Formula; Symmetry; System; Functional; Surface energy per unit area [J m⁻²]
Rh2As; Fm-3m; (100) slab; r2SCAN; 1.77
Sr2CuVO6; Fm-3m; (111) slab; r2SCAN; 1.12
Ti6C4Sb3; P-6m2; (0001) slab; r2SCAN; 0.04
Cu2IrO5; C2/c; (20-1) surface; r2SCAN; 0.93
Ca2YNiGa3; Imm2; (001) slab, no spin; PBEsol; 0.52
LuYS3; Pnma; (121) slab; r²SCAN+rVV10; 0.88
Y3InSe6; Cmc21; (221) surface; r²SCAN+rVV10; 0.62
Mo9O23F8; P1; (001) surface; r²SCAN+U+rVV10; 0.12